{"compound": "Ba3ZrSnPbO9", "space_group": "P3m1", "method": "DFT (r2SCAN)", "electron effective mass [electron masses]": 0.33}
{"compound": "ZrIr₂Cu", "space_group": "P4/mmm, #123", "method": "PET-OMat-S (machine-learned potential)", "formation energy [eV per atom]": -0.56}
{"compound": "InGaAlN3", "space_group": "P63mc", "method": "DFT (PBEsol)", "elastic constant C13 [GPa]": 95.58, "elastic constant C33 [GPa]": 344.5, "elastic constant C44 [GPa]": 67.93, "Poisson's ratio (Hill average)": 0.288, "Vickers hardness (empirical estimate) [GPa]": 12.55, "longitudinal speed of sound in a polycrystal [km/s]": 7.020}
{"compound": "ordered Sc₀.₅Ga₀.₅N", "space_group": "R3m, #160", "system": "on the lattice of ScAlN2", "method": "DFT (PBEsol)", "lowest optical phonon at the zone centre (negative if imaginary) [cm⁻¹]": 60.94, "mean electronic relative permittivity": 6.606, "long-wavelength refractive index (mean over directions)": 2.570, "birefringence (extraordinary less ordinary index)": -0.064}
{"compound": "ordered Al₁.₅In₀.₅S₃", "space_group": "R3, #146", "method": "DFT (PBEsol)", "static dielectric constant": 16.5}
{"compound": "ZrAuGa", "space_group": "F-43m, #216", "system": "+1.5% uniaxial strain along [001], other dimensions held", "method": "hybrid DFT (HSE06)", "calculated smallest direct gap [eV]": 0.962}
{"compound": "B2 MnPd", "space_group": "Pm-3m, #221", "system": "-2% biaxial strain in the (110) plane", "method": "DFT (r2SCAN)", "remark": "not the ground state", "density [g/cm³]": 9.063, "mean distance to the nearest neighbour [Å]": 2.640, "shortest distance from Pd to its first shell of neighbours [Å]": 2.640, "longest distance from Pd to its first shell of neighbours [Å]": 2.717, "strain normal to the (110) plane [%]": 2.275}
{"compound": "dimagnesium titanate (Mg₂TiO₄)", "space_group": "P-3m1, #164", "method": "DFT (PBEsol)", "volume [Å³ per atom]": 11.3}
{"compound": "Cu₂CdPbS₂Te₂", "space_group": "Fmm2, #42", "system": "at 2 GPa", "method": "DFT (r2SCAN)", "remark": "without LO-TO splitting", "highest zone-center phonon [cm⁻¹]": 270}
{"compound": "L12 Pt3Ag", "space_group": "Pm-3m", "system": "+0.8% biaxial strain in the (001) plane", "method": "hybrid DFT (HSE06)", "remark": "without LO-TO splitting", "highest zone-center phonon [cm⁻¹]": 202}
{"compound": "CaYPt₂", "space_group": "P4/mmm, #123", "system": "+1.5% uniaxial strain along [001]", "method": "rSCAN", "remark": "doubtful", "mean Fermi velocity [10⁵ m/s]": 6.903}
{"compound": "LuGaNb₂O₈", "space_group": "Cm, #8", "method": "HSE06+BSE", "remark": "doubtful", "binding energy of the lowest direct exciton [eV]": 0.730, "energy of the lowest bright exciton [eV]": 4.499, "refractive index at 589 nm with excitons": 2.158}
{"compound": "Ti₅NbRh₂", "space_group": "P-4m2, #115", "method": "PET-OMAD-S (machine-learned potential)", "remark": "without LO-TO splitting", "highest zone-center phonon [cm⁻¹]": 289}
{"compound": "Na₂MgSnSe₄", "space_group": "I-4, #82", "system": "at 1 GPa", "method": "DFT (PBEsol)", "remark": "without LO-TO splitting", "highest zone-center phonon [cm⁻¹]": 317}
{"compound": "Nb₅In", "space_group": "P4/mmm, #123", "method": "PET-MAD-S 1.6 (machine-learned potential)", "shear modulus (Hill average) [GPa]": 29.78, "Young's modulus (Hill average) [GPa]": 82.91, "elastic constant C11 [GPa]": 178.7, "elastic constant C12 [GPa]": 104.1, "elastic constant C13 [GPa]": 104.6, "elastic constant C33 [GPa]": 167.5}
{"compound": "MgHg₂Te₃", "space_group": "P3m1, #156", "method": "GAM", "formation energy [eV per atom]": -0.18}